DFT results

C (Fd-3m, cubic), boron replacing carbon at the Frank partial dislocation bordering an inserted extra plane, Burgers vector 1/3⟨111⟩, line along ⟨110⟩, fault plane (111), core structure: 5/7 ring, with every atom fourfold, one defect per 10.1 Å of line by r²SCAN => shortest interatomic distance from B in the bulk crystal (charge state -1) 1.58 Å, Löwdin charge of B in the bulk, charge state -1 -0.03 e
Mo (Im-3m, cubic), boron interstitial at a 71° mixed dislocation with Burgers vector b = 1/2⟨111⟩, slip vector 1/2⟨111⟩ on (110), line sense along ⟨111⟩, one defect per 8.1 Å of dislocation length by PBEsol => distance between B and its closest neighboring atom at the core 2.15 Å, net charge of B at the dislocation core from Löwdin population analysis -0.88 e, separation between the most favourable binding site and the centre of the dislocation core 1.5 Å, excess Voronoi volume of its most stable site in the clean dislocation core 6.3 %
W (Im-3m, cubic), B interstitial at the 1/2⟨111⟩ edge dislocation, slip vector 1/2⟨111⟩ on (110), line sense along ⟨112⟩, one defect per 7.7 Å of dislocation length by PBEsol => nearest-neighbor distance of B in the bulk 1.98 Å, Löwdin charge of B in the bulk -0.84 e
Si (Fd-3m, cubic), B interstitial at the 90° Shockley partial dislocation, Burgers vector 1/6⟨112⟩, line along ⟨110⟩, glide plane (111), core structure: glide set, with the double-period reconstruction, one defect per 15.4 Å of line by r²SCAN => nearest-neighbor distance of B at the dislocation core, charge state 0 1.96 Å, net atomic charge of B at the dislocation core from Löwdin population analysis, charge state 0 -0.50 e, distance of the lowest-energy site from the dislocation core centre, charge state 0 1.0 Å, Voronoi excess volume, before segregation, of its most favourable core site at charge 0 1.8 %
Al (Fm-3m), interstitial B at the 1/2⟨110⟩ edge dislocation, Burgers vector 1/2⟨110⟩, line along ⟨112⟩, glide plane (111), one defect per 9.8 Å of line by PBEsol => nearest-neighbor distance of B in the bulk 2.14 Å, Löwdin charge of B in the bulk -0.99 e
InP (F-43m, cubic), B dopant on the In sublattice at the P-core Lomer dislocation (pure edge), Burgers vector 1/2⟨110⟩, line along ⟨110⟩, glide plane (001), core structure: 5/7 ring, one defect per 16.7 Å of line by r²SCAN (remark: the crystal between the cell's cores is strongly sheared) => nearest-neighbor distance of B at the dislocation core, charge state 0 2.02 Å, net atomic charge of B at the dislocation core from Löwdin population analysis, charge state 0 -0.40 e, distance of the lowest-energy site from the dislocation core centre, charge state 0 4.7 Å, Voronoi excess volume, before segregation, of its most favourable core site at charge 0 -8.1 %
SiC (P6_3mc, hexagonal), B dopant on the Si sublattice at the C core of the 90° Shockley partial on the basal plane, 4H polytype, Burgers vector 1/3⟨1-100⟩, line along ⟨11-20⟩, glide plane (0001), core structure: glide set, with the double-period reconstruction, one defect per 12.3 Å of line by r²SCAN => nearest-neighbor distance of B at the dislocation core, charge state -1 1.69 Å, net atomic charge of B at the dislocation core from Löwdin population analysis, charge state -1 0.09 e, distance of the lowest-energy site from the dislocation core centre, charge state -1 3.2 Å, Voronoi excess volume, before segregation, of its most favourable core site at charge -1 -5.8 %